DFT results

Crystal  Symmetry  Theory  Formation energy referenced to the I4̄m2 phases of NaAcPb₂S₄ and NaAcPb₂Se₄ [meV per atom]
NaAcPb₂SeS₃  No. 44  HSE06  16.34